Q: What does r²SCAN on HSE06 geometries give for a nearest-neighbor F_O–V_Si pair in low quartz (silica) (charge 0, spin 1/2, about C1 symmetry, nucleus: O with 1 O at 1.45 Å and 1 Si at 1.69 Å, 2.81 Å from the atom with the most spin)?
A: The quadrupole coupling eQVzz/h of ¹⁷O is -19.3 MHz and the net spin on the atom (in its Voronoi cell) is 0.020 electrons.

Task: estimate the optB88-vdW//r²SCAN+rVV10 result for the reaction MoCl5 → MoCl5* (between the inhibitors) at a full inhibitor layer of butanal (bound by butanal → C4H7O* + ½ H2; 3.8 per nm²) on clean Ru(0001) (1.57 nm² cell) (remark: not checked against measurements; the top may be a constrained point on the way into the layer).
Answer: transition-state energy (relative to the separated reactants) -1.18 eV

Q: What does HSE06 on r²SCAN geometries give for an O atom (neighbours Ga at 1.88 Å (which has 4 O), Ga at 1.91 Å (4 O), Ga at 1.92 Å (4 O); 2.91 Å from the defect) at an O vacancy (charge +1; the missing O was bonded to 1 Ga and 2 Zn; nearest metals Ga at 1.6 Å, Zn at 1.6 Å, Zn at 2.5 Å, Ga at 3.3 Å and Ga at 3.3 Å) in amorphous gallium-zinc oxide (1:1 Ga:Zn) (remark: a learned potential made the glass; this form is never the stable one in HSE06)?
A: The net s spin on the atom (in its PAW sphere) is 0.011 electrons and the net p spin on the atom (in its PAW sphere) is 0.061 electrons.

Q: What does PBE0-D3(BJ)//ωB97X-D3(BJ) give for the gas-phase ion-pair formation e⁻ + As2 → As⁺ + As⁻ + e⁻ (parent molecule: diarsenic) (remark: not checked against measurements; an atom's spin-orbit lowering may be too small)?
A: The thermochemical threshold energy at 0 K is 12.75 eV.

Task: estimate the rev-vdW-DF2//r²SCAN+rVV10 result for the reaction O-H* + Ru(tmm)(CO)3 → O-Ru(CO)3(tmm·H)* (Ru(tmm)(CO)3 = tricarbonyl(trimethylenemethane)ruthenium) at a full inhibitor layer of acetylacetone (enol) (bound by Hacac + OH* → C5H7O2* + H2O; 3.6 per nm²) on a-Al2O3 with a surface OH coverage of 7.2 per nm² (1.11 nm² cell) (remark: not checked against measurements; a higher saddle may lie on the way; a surface atom is drawn up, over an unknown barrier; an unconfirmed saddle; one patch of a glass that a learned potential made; the slab has a lower form).
Answer: transition-state energy (relative to the separated reactants) 2.10 eV, activation barrier (from the adsorbed state) 2.60 eV and shift of the transition-state energy by the inhibitor (inhibited less uninhibited surface, each at its best site) 1.40 eV

Q: What does HSE06 give for wurtzite Al0.75Sc0.25N co-doped with Zn on 8.33% of cation sites and O on 8.33% of anion sites (stress-free, one quasi-random Al32Sc12Zn4N44O4 cell) (remark: this method missed its lab check)?
A: The calculated band gap (counting any defect levels) is 4.45 eV.

Task: estimate the PBE0-D3(BJ)/SMD//B3LYP-D4 result for Si-N bond breaking by F⁻(aq) in SiBN modeled as a Si(NH2)3-NHBH2 cluster (3 further explicit waters, etchant at 1 mol/L, associative path) (remark: this method missed its lab check; ωB97M-V's Si-N barriers are far below those from measured etch rates).
Answer: Gibbs energy barrier at 25 °C (largest rise from the reactants or any minimum reached first) 109.0 kJ/mol and log10 of the Eyring rate per bond in s⁻¹ (25 °C, 1 mol/L of etchant) -6.3

Task: estimate the harmonic transition-state theory on RPBE//rev-vdW-DF2 result for the reaction MoH2(Cp)* → MoH(Cp)* + H* on Mo(321) (remark: the barrier may be far too high, as the path may not begin at the reactant's lowest pose).
Answer: log10 of the forward rate constant in s⁻¹ (200 °C) 13.0, log10 of the forward rate constant in s⁻¹ (300 °C) 13.1, log10 of the forward rate constant in s⁻¹ (400 °C) 13.1 and log10 of the backward rate constant in s⁻¹ (300 °C, per site at unit coverages) 10.9